Computed values

Crystal  System  Method  Remark  Result
In-Ga-Zn oxide (amorphous, 2:3:1 metal atomic ratio)  In atom (neighbours O at 2.13, 2.14, 2.16, 2.19, 2.19 and 2.62 Å; nearest metal Ga at 3.04 Å; 1.94 Å from the defect) at an O vacancy (charge +2; the missing O was bonded to 1 In and 2 Ga; nearest metals In at 1.9 Å, Ga at 2.5 Å, Ga at 2.6 Å, Ga at 3.0 Å and Ga at 3.3 Å)  LAK on r2SCAN geometries  such values missed their lab check, which had only other elements; a learned potential made the glass  ¹¹⁵In NQCC (C_Q) 306 MHz; asymmetry parameter of the nuclear quadrupole interaction 0.24
amorphous In-Zn oxide (In:Zn = 1:2)  In atom (bonded to 5 O at 2.07 to 2.20 Å), defect-free, quenched sample 5  DFT (r2SCAN)  such values missed their lab check, which had only other elements; a learned potential made the glass; the sign means little, as η is near 1  ¹¹⁵In NQCC (C_Q) -181 MHz; asymmetry parameter of the nuclear quadrupole interaction 0.98
non-crystalline In-Zn oxide of metal composition In:Zn = 1:1  In atom (bonded to 6 O; 3.62 Å from the defect) at an O vacancy (charge +2; the missing O was bonded to 2 In and 2 Zn; nearest metals Zn at 2.1 Å, In at 2.3 Å, Zn at 2.5 Å, In at 3.0 Å and In at 3.6 Å)  HSE06 on r2SCAN geometries  such values missed their lab check, which had only other elements; a learned potential made the glass; includes a lasting rearrangement of the glass  ¹¹⁵In NQCC (C_Q) 231 MHz
amorphous In-Ga-Zn oxide (In:Ga:Zn = 1:4:1)  In atom (bonded to 5 O; to 6 O without the defect; 2.60 Å from the defect) at interstitial H (charge -1; as a hydroxyl; nearest metals Zn at 2.4 Å, Ga at 2.5 Å, In at 2.6 Å, Zn at 2.7 Å and Zn at 2.7 Å)  DFT (r2SCAN)  such values missed their lab check, which had only other elements; a learned potential made the glass; it may ionize in a larger cell; metals trap two of the electrons, and in HSE06 such forms are almost never as stable as charge +1  ¹¹⁵In NQCC (C_Q) 202 MHz; asymmetry parameter of the nuclear quadrupole interaction 0.57